First-principles data

| formula | symmetry | method | remark | result |
|---|---|---|---|---|
| In2AlNSb2 | Cm | SevenNet-0 (machine-learned potential) | doubtful: it relaxed to a cell whose proportions differ from the given one's by over 8%; without LO-TO splitting | highest Γ-point phonon frequency 580 cm^-1 |
| AlB3N2P2 | P3m1 | GFN1-xTB (tight binding) | - | DOS within ~0.2 eV of EF 0.196 states/eV per atom |